At the PET-MAD-S 1.6 (machine-learned potential) level, the (001) surface of Ta3V2C5 [Immm] (7.7 Å film) shows a surface energy of 3.72 J/m2.
According to PBEsol, a tetragonal Ge$_{3}$C(100) slab [P-4m2] (slab thickness = 12.7 Å) has a surface energy of 0.73 J/m2.
At the PBE+D3 level, a trigonal TlAlPAs(11-20) slab [P3m1] (slab thickness = 6.2 Å) (remark: doubtful: it includes the strain energy of another functional's geometry) shows a surface energy of 0.56 J/m2.
At the PW91 level, an orthorhombic Li$_{2}$BaSi(100) slab [Pmmn] (slab thickness = 4.7 Å) (remark: doubtful: it includes the strain energy of another functional's geometry) shows a surface energy of 0.57 J/m2.
At the PBEsol level, a zinc-blende GaP(110) slab [F-43m] (slab thickness = 17.3 Å) shows a surface energy of 0.89 J/m2. Measurements on the (110) surface of GaP (F-43m) find a surface energy of 1.9 J/m² (zinc-blende, (110) face).
According to PBE, a fluorite-type PtGa$_{2}$(110) slab [Fm-3m] (slab thickness = 8.4 Å) (remark: doubtful: it includes the strain energy of another functional's geometry) has a surface energy of 0.96 J/m2.
According to PBEsol, the (10-10) surface of δ-Ni2Al3 [P-3m1] (7.0 Å film) (remark: doubtful: it includes the strain energy of another functional's geometry) has a surface energy of 2.39 J/m2.
According to LDA, a tetragonal Zr$_{2}$CN(110) slab [P4/mmm] (slab thickness = 6.9 Å) (remark: doubtful: it includes the strain energy of another functional's geometry) has a surface energy of 1.90 J/m2.
According to PBE, a rhombohedral ZnSiN$_{2}$(11-20) slab [R-3m] (slab thickness = 8.5 Å) has a surface energy of 1.45 J/m2.
According to SCAN, a B1 PbSe(001) slab (slab thickness = 12.4 Å) (remark: doubtful: it includes the strain energy of another functional's geometry) has a surface energy of 0.20 J/m2.
At the PET-OMAD-S (machine-learned potential) level, a monoclinic ordered Zr$_{0.5}$Ti$_{0.5}$WC$_{2}$(010) slab [C2/m] (slab thickness = 6.2 Å) shows a surface energy of 3.18 J/m2.
According to PBE, an α-NaS(10-10) slab (slab thickness = 11.0 Å) has a surface energy of 0.48 J/m2.
At the MACE-MPA-0 (machine-learned potential) level, a trigonal CrMo$_{3}$C$_{2}$N$_{2}$(11-20) slab [P-3m1] (slab thickness = 5.7 Å) shows a surface energy of 2.05 J/m2.
According to SevenNet-l3i5 (machine-learned potential), the (110) surface of cubic BAs [F-43m] (21.9 Å film) has a surface energy of 1.01 J/m2.
At the PBE level, a cubic AlN(110) slab [Fm-3m] (slab thickness = 4.3 Å) (remark: doubtful: it includes the strain energy of another functional's geometry) shows a surface energy of 3.45 J/m2.
According to LDA, a Cu2Sb-type Fe$_{2}$As(100) slab (slab thickness = 3.7 Å) (remark: doubtful: it includes the strain energy of another functional's geometry) has a surface energy of 1.73 J/m2.
At the rSCAN level, the (11-20) surface of HgZnSSe [P3m1] (8.0 Å film) (remark: doubtful: it includes the strain energy of another functional's geometry) shows a surface energy of 0.14 J/m2.
According to r2SCAN, a chalcopyrite CdGeAs$_{2}$(110) slab (slab thickness = 8.4 Å) has a surface energy of 0.57 J/m2.
At the PET-MAD-S 1.6 (machine-learned potential) level, a chalcopyrite CuAlS$_{2}$(110) slab (slab thickness = 9.4 Å) shows a surface energy of 0.60 J/m2.
At the PBEsol level, an orthorhombic ordered Ga$_{0.5}$Al$_{0.5}$P(010) slab [Pmc2$_{1}$] (slab thickness = 20.0 Å) shows a surface energy of 0.90 J/m2.
At the PBE level, a hexagonal SrIn$_{2}$P$_{2}$(11-20) slab [P6$_{3}$/mmc] (slab thickness = 6.2 Å) shows a surface energy of 0.77 J/m2.
At the MACE-MPA-0 (machine-learned potential) level, the (100) surface of HfTi5N6 [C2/m] (9.0 Å film) shows a surface energy of 2.51 J/m2.
At the LDA level, a rhombohedral KTiSe$_{2}$(11-20) slab [R3m] (slab thickness = 5.6 Å) (remark: doubtful: it includes the strain energy of another functional's geometry) shows a surface energy of 0.49 J/m2.
According to PET-MAD-S 1.6 (machine-learned potential), a monoclinic ordered Sc$_{0.6}$In$_{0.4}$N(100) slab [C2/m] (slab thickness = 4.6 Å) has a surface energy of 2.72 J/m2.